Simulation summary

Si–Sn bond oxidation in SiH₂(OH)-SnH₃ (SiGeSn cluster model) by aqueous H₂O₂ (3 extra explicit H2O, [etchant] = 1 M, multistep oxidation pathway) was studied in ωB97M-V/C-PCM//B3LYP-D4 (remark: this method missed its lab check), where its Gibbs free energy of association of the separated reactants into the reactant complex at 25 °C equals 28.1 kJ/mol, its TS1 Gibbs energy at 25 °C referenced to the separated reactants (silicon–oxygen bond formation, silicon–tin bond cleavage and hydrogen transfer) equals 60.8 kJ/mol, its Gibbs free energy change from the separated reactants to the bond-cleaved intermediate bearing a new group on the central atom at 25 °C equals 53.1 kJ/mol, its Gibbs energy of the second transition state relative to the separated reactants (Sn-O forms, O-O breaks and H transfer, 25 °C) equals 83.4 kJ/mol and its G(product complex) − G(separated reactants) at 25 °C equals -434.3 kJ/mol.